fluorinated monoclinic HfO2(-111), with 18.3 F per nm², reaction Hf(OCH3)2* + 2 F* → Hf vacancy + HfF2(OCH3)2(g) at a top Hf atom (originally bonded to already come out onto the surface, 6.3 Å from its site, and has 6 F), in a rebuilt form of the surface, 1.31 nm² cell; RPBE//r²SCAN+rVV10 (remark: not checked against measurements; includes a rearrangement of the surface; the surface has many rebuilt forms, and lower ones may exist; the surface is metastable, as it has a lower form); desorption energy of the etching product -0.19 eV
chlorinated (-111) facet of m-HfO<sub>2</sub> carrying 9.2 Cl per square nanometre, reaction Hf(hfac)* + 3 Cl* → Hf vacancy + HfCl3(hfac)(g) at a top Hf atom (originally bonded to 4 O and 3 Cl), A = 1.31 nm² per surface cell; r²SCAN+rVV10 (remark: not checked against measurements; includes the strain of a crowded layer; may include a rearrangement of the surface); desorption energy of the etching product 2.12 eV
amorphous ZrF<sub>4</sub> (a-ZrF<sub>4</sub>), reaction Zr(acac)2* + 2 F* → Zr vacancy + ZrF2(acac)2(g) at a top Zr atom (originally bonded to 6 F), A = 1.39 nm² per surface cell; r²SCAN+rVV10 (remark: not checked against measurements; a state may be metastable; crowded by its periodic images; one site of one small amorphous model); desorption energy of the etching product 3.80 eV
α-AlF<sub>3</sub>(01-12) + 1 AlF<sub>3</sub>, reaction Al(SCH3)3* → Al(SCH3)3(g) at the added Al atom (originally bonded to 5 F), A = 1.92 nm² per surface cell; HSE06-D3(BJ)//r²SCAN+rVV10 (remark: not checked against measurements); desorption energy of the etching product 3.67 eV
fluorinated α-Al<sub>2</sub>O<sub>3</sub>(0001) with 10.2×10¹⁴ F/cm², reaction AlH* + 2 F* → Al vacancy + AlHF2(g) at a top Al atom (originally bonded to 3 F and 3 O), on a reconstructed surface, cell area 1.37 nm²; ωB97M-V//r²SCAN+rVV10 (remark: not checked against measurements; a state may be metastable; the starting site has a lower form; the surface has many rebuilt forms, and lower ones may exist); desorption energy of the etching product 4.34 eV
fluorinated bixbyite Y<sub>2</sub>O<sub>3</sub>(111), F areal density 3.1 × 10¹⁴ cm⁻², reaction Y(hfac)3* → Y vacancy + Y(hfac)3(g) at a top Y atom (originally bonded to 3 O and 3 F), A = 1.94 nm² per surface cell; rev-vdW-DF2//r²SCAN+rVV10 (remark: not checked against measurements; a state may be metastable); desorption energy of the etching product 4.99 eV
LaF<sub>3</sub>(0001), reaction La(OiPr)2* + F* → La vacancy + LaF(OiPr)2(g) at a top La atom (originally bonded to 9 F), A = 1.33 nm² per surface cell; rev-vdW-DF2//r²SCAN+rVV10 (remark: not checked against measurements); desorption energy of the etching product 5.75 eV
HfF<sub>4</sub>(100), reaction Hf(CF3COO)2* + 2 F* → Hf vacancy + HfF2(CF3COO)2(g) at a top Hf atom (originally bonded to 6 F), A = 1.52 nm² per surface cell; rev-vdW-DF2//r²SCAN+rVV10 (remark: not checked against measurements); desorption energy of the etching product 3.52 eV